When Li2MgGe3 [I41/amd] is calculated with r2SCAN, from the optical spectrum, the Drude plasma energy ħω_p is 5.56 eV.